Relaxed structures from a DFT study of Cl on As's site in In3AlAs4 (P-43m)

They can include metastable forms and reference structures, such as a clean host or a free molecule. Learned potentials proposed many of the starting structures, and made any amorphous part.

A periodic cell (Al6As23ClIn18, charge -1, atomic moments summing to 0.5 μB), relaxed in r2SCAN+rVV10 with forces of up to 0.19 eV/Å left:
48
Lattice="-5.9727 -5.9727 5.9727 -5.9727 5.9727 5.9727 -5.9727 0 -11.9455" pbc="T T T"
In -9.013 -0.09 -8.881
As -7.467 1.456 -7.412
As -10.383 -1.617 -7.173
Al -5.975 0.041 -6.069
Al -11.902 -0.09 -5.919
In -8.961 3.054 -5.925
In -8.774 -3.238 -5.565
Cl -11.4 -4.72 -5.168
As -7.269 -1.355 -4.508
As -10.507 1.444 -4.536
As -13.218 -1.569 -4.422
In -3.195 0.013 -3.187
In -14.837 -0.046 -2.971
In -8.895 0.052 -3.006
In -11.884 3.069 -2.985
In -5.923 -2.954 -2.913
In -11.636 -3.119 -2.778
As -10.424 4.814 -1.647
As -4.495 -1.405 -1.397
As -13.316 1.466 -1.434
As -7.373 1.49 -1.433
As -10.377 -1.317 -1.321
In -9.013 3.105 -0.145
Al -11.939 0.029 0.029
Al -5.957 0.025 -0.001
In -8.831 -2.939 0.063
As -10.63 -4.397 1.324
As -10.492 1.52 1.403
As -7.453 4.523 1.419
As -7.298 -1.401 1.515
As -13.507 -1.22 1.492
As -4.518 1.397 1.451
In -15.051 0.791 2.725
In -12.015 -2.842 2.969
In -8.958 0.035 2.963
In -6.004 2.927 2.955
In -5.896 -3.007 3.095
As -7.627 -4.567 4.313
As -4.579 4.501 4.479
As -10.47 -1.423 4.574
As -13.298 1.446 4.615
As -7.372 1.364 4.579
Al -6.419 5.692 5.598
In -8.889 -3.006 6.019
Al -11.935 -0.038 6.012
In -9.019 2.86 5.981
As -7.528 4.438 7.395
As -10.52 1.351 7.474

A periodic cell (Al6As23ClIn18, charge +1, atomic moments summing to 0.5 μB), relaxed in r2SCAN+rVV10 with forces of up to 0.11 eV/Å left:
48
Lattice="-5.9727 -5.9727 5.9727 -5.9727 5.9727 5.9727 -5.9727 0 -11.9455" pbc="T T T"
As -7.445 1.378 -7.393
As -10.519 4.551 -7.39
In -8.773 -2.857 -6.125
Al -11.944 0.013 -5.951
Al -5.944 -0.017 -5.983
In -8.958 3.006 -5.941
Cl -10.968 -4.43 -4.935
As -4.581 1.455 -4.561
As -7.356 -1.434 -4.493
As -10.519 1.435 -4.536
In -3.054 -0.023 -3.057
In -8.945 0.027 -3.002
In -11.907 3.022 -2.975
In -12.131 -2.821 -2.791
As -10.468 4.61 -1.479
As -10.437 -1.429 -1.407
As -4.537 -1.42 -1.423
As -13.327 1.382 -1.441
As -7.4 1.438 -1.438
Al -0.185 -0.058 -0.156
In -8.908 -3.024 0.033
Al -11.903 -0.02 0.04
Al -5.986 -0.002 -0.008
In -8.95 3.016 -0.034
As -13.383 -1.4 1.444
As -7.398 -1.418 1.443
As -1.443 -1.433 1.44
As -10.486 1.449 1.423
As -4.58 1.44 1.435
As -7.402 4.539 1.432
In -11.957 -2.957 2.997
In -5.987 -3 2.973
In -8.956 0.006 2.989
In -3.038 -0.007 2.953
In -14.891 0.186 2.958
In -11.907 2.948 3.033
In -5.998 2.992 3.004
As -7.499 -4.539 4.449
As -10.505 -1.422 4.548
As -4.573 -1.444 4.553
As -13.288 1.423 4.629
As -7.4 1.42 4.557
In -8.992 -3.016 5.959
Al -11.896 -0.02 6.026
In -8.958 2.984 5.964
As -7.431 -1.435 7.38
As -10.489 1.444 7.427
In -8.974 0.006 8.962
